{"compound": "monoclinic HfO2", "system": "Br_O center, charge 0, spin 1/2, on the O site with 3 Hf at a mean 2.08 Å, about C1 symmetry, nucleus: Hf with 7 O at 2.04 to 2.23 Å, 3.24 Å from the atom with the most spin", "method": "PBEsol on HSE06 geometries", "remark": "hardly checked against measurements for such a metal; the orbital term is left out, and may be large; the isotropic part lacks core polarization", "isotropic hyperfine coupling constant of ¹⁷⁷Hf [MHz]": 7.42, "axial part (A∥ − A_iso)/2 of the ¹⁷⁷Hf hyperfine tensor [MHz]": -0.78}
{"compound": "HfZrO4", "space_group": "Pc", "system": "Ga on Hf's site next to La on Zr's site, polar orthorhombic phase, Hf and Zr in alternate (001) planes, charge -1, spin 1/2, about C1 symmetry, nucleus: Hf with 7 O at 2.02 to 2.31 Å, 2.12 Å from the atom with the most spin", "method": "DD-PBE0 on HSE06 geometries", "remark": "this charge is never the stable one; the isotropic part lacks core polarization", "isotropic hyperfine coupling constant of ¹⁷⁷Hf [MHz]": -5.07, "axial part (A∥ − A_iso)/2 of the ¹⁷⁷Hf hyperfine tensor [MHz]": 1.37}
{"compound": "bixbyite In2O3", "space_group": "Ia-3, No. 206", "system": "F_i-Hf_In, charge +1, spin 1/2, on the In site with 6 O at a mean 2.19 Å, about C1 symmetry, nucleus: Hf with 1 F at 2.07 Å and 6 O at 2.07 to 2.17 Å, part of the defect, 2.12 Å from the atom with the most spin", "method": "HSE06", "remark": "a lower, rearranged state exists; the isotropic part lacks core polarization", "isotropic hyperfine coupling constant of ¹⁷⁷Hf [MHz]": -15.5, "axial part (A∥ − A_iso)/2 of the ¹⁷⁷Hf hyperfine tensor [MHz]": 0.50}
{"compound": "zircon-type HfSiO4", "system": "V_O-P_Si, charge 0, spin 1/2, about Cs symmetry, nucleus: Hf with 7 O at 2.11 to 2.26 Å, with the most spin", "method": "PBEsol on HSE06 geometries", "remark": "hardly checked against measurements for such a metal; this charge is never the stable one; the orbital term is left out, and may be large; the isotropic part lacks core polarization", "isotropic hyperfine coupling constant of ¹⁷⁷Hf [MHz]": 90.6, "axial part (A∥ − A_iso)/2 of the ¹⁷⁷Hf hyperfine tensor [MHz]": 11.1}
{"compound": "wurtzite AlN", "space_group": "P63mc", "system": "Hf on Al's site next to Li on Al's site, charge 0, spin 1/2, about C1 symmetry, nucleus: Hf with 5 N at 1.97 to 2.81 Å, part of the defect, 4.45 Å from the atom with the most spin", "method": "PBEsol on HSE06 geometries", "remark": "the isotropic part lacks core polarization", "isotropic hyperfine coupling constant of ¹⁷⁷Hf [MHz]": -0.85, "axial part (A∥ − A_iso)/2 of the ¹⁷⁷Hf hyperfine tensor [MHz]": 0.79}
{"compound": "alpha-Al2O3", "space_group": "R-3c", "system": "Hf on Al's site next to La on Al's site, charge 0, spin 1/2, about C3 symmetry, nucleus: Hf with 6 O at 2.06 to 2.11 Å, part of the defect and with the most spin", "method": "r2SCAN on HSE06 geometries", "remark": "hardly checked against measurements for such a metal; the orbital term is left out, and may be large; the isotropic part lacks core polarization", "isotropic hyperfine coupling constant of ¹⁷⁷Hf [MHz]": 23.1, "axial part (A∥ − A_iso)/2 of the ¹⁷⁷Hf hyperfine tensor [MHz]": 6.33}